Calculated properties

Calculations on a N-on-O substitution in rhombohedral lanthanum aluminate (overall spin moment 0 μB when the defect charge is +3, 1 μB when it is +2, metastable arrangement when it is +3) with HISS (remark: a lower electronic state was found; one charge is never the lowest (negative U); one vibration describes it poorly; from an extrapolated curve; such values missed their lab check) yield a Huang Rhys factor (charge +2, from the geometry of charge +3) of 160.